{"formula": "Nb₃Pt₅", "sg": "P4/mmm", "xc": "DFT (r2SCAN)", "C33 [GPa]": 393.6, "C44 [GPa]": 118.6, "isotropic Poisson ratio (VRH)": 0.309, "longitudinal wave velocity of the polycrystalline aggregate [km/s]": 4.840, "polycrystalline shear wave velocity [km/s]": 2.543, "Debye temperature from elastic wave velocities [K]": 336.1}